We ran PET-MAD-S 1.6 (machine-learned potential) on the (110) surface of Tl5Br4I (I4/mmm) (10.0 Å film) and found that its γ_surf is 0.1 J m⁻².

We ran rev-vdW-DF2 on Pb substituting for Sb in BaRh2Sb (R-3m) (1 in 8) and found that its density of states within about 0.4 eV of the Fermi energy is 0.648 states/eV per atom.